Crystal	Symmetry	Functional	Result
MgNi2O4	Cm	r2SCAN+U	n(Ni 3d) per atom summed over filled states 8.1; VBM-referenced center of mass of the occupied Ni 3d partial DOS -3.78 eV; n(O 2p) per atom summed over filled states 5.1; VBM-referenced center of mass of the occupied O 2p partial DOS -3.69 eV
KVMoF6	P312	r2SCAN+U	modulus of the vanadium nuclear quadrupole coupling e²Qq/h 0.849 MHz; highest NQR transition frequency for V 0.182 MHz; Vzz at the Mo nucleus 2.01 ×10²¹ V/m²; electric field gradient asymmetry η at the molybdenum nucleus 0.00; modulus of the molybdenum nuclear quadrupole coupling e²Qq/h 1.07 MHz; highest NQR transition frequency for Mo 0.321 MHz
Au5Pd6Hf	Cmmm, no. 65	r²SCAN	imaginary part of the interband dielectric function at 3 eV 14; imaginary part of the interband dielectric function at 5 eV 6.0
Fe3Al9Si	P63/mmc	r²SCAN	E_f -0.23 eV atom⁻¹
NpInTl2I6	R3, no. 146	r2SCAN+rVV10	NV (300 K) 1e+19 cm⁻³; splitting between the top valence band and the next same-spin band 0.25 eV; energy separation between the spin-up and spin-down valence-band maxima 0.39 eV
NiTe6O13	R-3, no. 148	r2SCAN+U shifted to the HSE06 gap	n⊥c (λ = 589 nm) 2.31; refractive index n in the crystallographic c direction at λ = 589 nm 2.22
Pt4PbSr4O11	P-1, no. 2	r²SCAN	electron density-of-states effective mass 0.74 m0; 300 K effective density of conduction-band states NC 1.6e+19 cm⁻³; energy of the next conduction band above the lowest one 0.38 eV; effective mass of holes 14 m0; density of states effective mass of holes 16 m0; NV (300 K) 1.6e+21 cm⁻³
RbCmP4O12	C2/c, no. 15	r²SCAN	depth of the opposite-spin VBM below the overall VBM 0.64 eV; spin splitting between the conduction band edges 0.59 eV